DFT results

Ra2LaOsO6 [Fm-3m] was studied in PBEsol (remark: not the ground state), where its heat of formation equals -2.43 eV atom⁻¹.